crystal & case & theory & result \\
\hline
vapor-phase ligand metathesis of WCl6 with Al(C2H5)3 giving W(C2H5)Cl5 and Al(C2H5)2Cl & - & ωB97X-D3(BJ) & W-C distance (new bond in the first product) 2.13 Å; W-C Mayer bond order (new bond in the first product) 1.05; Hirshfeld charge on the W in the first product 0.56 e; Al-Cl distance (new bond in the second product) 2.11 Å; Al-Cl Mayer bond order (new bond in the second product) 1.14; Hirshfeld charge on the Al in the second product 0.56 e \\
reactant complex of the gas-phase ligand exchange WH2Cp2 + Al(CH3)3 → WH2(CH3)Cp + Al(CH3)2Cp & multiplicity = 1 & ωB97X-D3(BJ) & W-C distance (bond that the reaction breaks) 2.25 Å; W-C Mayer bond order (bond that the reaction breaks) 2.55; Al-C distance (bond that the reaction breaks) 2.01 Å; Al-C Mayer bond order (bond that the reaction breaks) 1.05; W-C distance (bond that the reaction forms) 3.89 Å; W-C Mayer bond order (bond that the reaction forms) 0.00 \\
gaseous W(CF3)Cl5 & name: pentachloro(trifluoromethyl)tungsten & ωB97X-D3(BJ) & W-C distance 2.235 Å; shortest W-Cl distance (center to ligand) 2.241 Å; longest W-Cl distance (center to ligand) 2.326 Å; smallest C-W-Cl angle 75 degrees; largest C-W-Cl angle 155 degrees; smallest Cl-W-Cl angle 80 degrees \\
gaseous WMe & name: methyltungsten & ωB97X-D3(BJ) & W-C distance 2.123 Å \\
gaseous W(CO)2(NO) & name: dicarbonyl(nitrosyl)tungsten & ωB97X-D3(BJ) & W-C distance (center to ligand) 1.948 Å; W-N distance 1.792 Å; C-W-C angle 83 degrees; smallest C-W-N angle 93 degrees; largest C-W-N angle 101 degrees \\